Simulation summary

Task: estimate the HSE06+D3(BJ) result for Bi incorporated on the Te sublattice (site 2 of 3) in Ti2STe3 (space group Pm) (1 out of 12).
Answer: D(E) averaged from about 0.4 eV below to about 0.4 eV above E_F 0.254 states/eV per atom

Q: What does r2SCAN give for Na incorporated on the Ba sublattice in BaMgTe2O7 (space group Ama2) (1 out of 4)?
A: The energy of substitution is 6.0 eV.

Q: What does r2SCAN give for the (11-20) face of CoAg (space group P3m1) (6.7 Å thick)?
A: The mean distance to the closest neighbouring atom is 2.496 Å, the film thickness (nucleus to nucleus) is 5.819 Å and the shortest nearest-neighbor distance is 2.275 Å.

Task: estimate the r2SCAN result for the (010) face of Ga2Al3As5 (space group Cm) (6.0 Å thick).
Answer: surface formation energy 0.9 J/m²

Task: estimate the HSE06 result for Fe7Co2 (space group P-3m1) (remark: doubtful: it includes the strain energy of another functional's geometry).
Answer: E_form -0.1 eV/atom

Task: estimate the r2SCAN+rVV10 result for a neutral Co antisite on the Ni site in Co4NiCu (space group P-6) (supercell size: 36 atoms).
Answer: D(E) averaged from about 0.4 eV below to about 0.4 eV above E_F 0.762 states/eV per atom, electron spin polarization in an energy window around E_F -63.34 %, net spin magnetisation per cell 49.97 μ_B and largest on-site spin moment 1.968 μ_B

Task: estimate the HSE06 result for a neutral N vacancy in RaHN (space group I4mm) (supercell size: 24 atoms).
Answer: theoretical max. energy gap near E_F 2.026 eV and theoretical E_LUMO − E_HOMO 0.000 eV

Task: estimate the PET-MAD-S 1.6 (machine-learned potential) result for a neutral As self-interstitial in Sc5TiAs6 (space group C2/m) (36-atom host supercell, chemical potentials taken from the elemental phases).
Answer: E_f 3.8 eV

Q: What does PBEsol give for the (100) face of LaPtBN (space group P4/nmm) (7.6 Å thick)?
A: The D(E) averaged from about 0.2 eV below to about 0.2 eV above E_F is 0.491 states/eV per atom.

Task: estimate the HSE06 result for the (010) face of Hf2NiP (space group P21/m) (5.3 Å thick).
Answer: theoretical E_g 0.0 eV

Task: estimate the LDA+SOC result for the (11-20) face of BaGa (space group P63/mmc) (16.8 Å thick) (remark: doubtful).
Answer: D(E) averaged from about 0.2 eV below to about 0.2 eV above E_F 1.078 states/eV per atom

Q: What does HSE06 give for the (110) face of Hf3ZnO (space group Cmcm) (9.6 Å thick)?
A: The WF is 3.6 eV.

Q: What does optB88-vdW give for a neutral Pd vacancy (11-fold site) in ScPd5S (space group P4/mmm) (supercell size: 28 atoms)?
A: The D(E) averaged from about 0.4 eV below to about 0.4 eV above E_F is 0.438 states/eV per atom.

Task: estimate the optB88-vdW result for Mn2Au3Al (space group P4mm).
Answer: D(E) averaged from about 0.4 eV below to about 0.4 eV above E_F 0.609 states/eV per atom, electron spin polarization in an energy window around E_F -47.35 % and largest on-site spin moment 3.855 μ_B

Task: estimate the SevenNet-0 (machine-learned potential) result for Ag3Cu (space group P4/nmm) (remark: without LO-TO splitting).
Answer: ω_max(Γ) 194 cm⁻¹

Q: What does r2SCAN give for Ge incorporated on the Sb sublattice (site 2 of 3) in Ga5Al2P4Sb3 (space group Cm) (1 out of 9)?
A: The a is 6.991 Å, the length of lattice vector b is 4.036 Å, the c is 23.54 Å, the mean dopant-site bond length (CN = 4) is 2.412 Å and the relative change in volume per atom is -1.467 %.